Q: What does r²SCAN give for GaN (wurtzite), B content 8.33% of cation sites ((0001) film, εxx = εyy = +1%, single SQS cell (Ga44B4N48), single ferroelectric domain) (remark: not checked against measurements)?
A: The elastic modulus C11 is 361 GPa, the elastic modulus C12 is 120 GPa, the elastic modulus C13 is 96 GPa, the elastic modulus C33 is 394 GPa and the elastic modulus C44 is 106 GPa.

Task: estimate the HSE06 on r2SCAN geometries result for an In atom (neighbours O at 2.04, 2.14, 2.22 and 2.23 Å; nearest metal Ga at 3.17 Å; 1.97 Å from the defect) with the most spin in its sphere at an O vacancy (charge +1; the missing O was bonded to 4 In; nearest metals In at 2.0 Å, In at 2.3 Å, In at 2.6 Å, In at 3.4 Å and In at 3.9 Å) in amorphous oxide of In and Ga in the atomic ratio 3:1 (remark: not checked against measurements; a learned potential made the glass; it may ionize in a larger cell; this method's Ga and In couplings were 30 to 70% too small in two measured radicals; the isotropic part lacks core polarization; this form is never the stable one in HSE06).
Answer: a_iso(¹¹⁵In) 2165 MHz, smallest-magnitude principal value of the ¹¹⁵In hyperfine tensor 2095 MHz, A_mid(¹¹⁵In) (hyperfine principal value of intermediate magnitude) 2097 MHz and strongest principal hyperfine coupling to the indium-115 nucleus 2301 MHz